[PBEsol] CN₂O₂Yb₂ (P3̄m1): volume = 12.9 Å³ per atom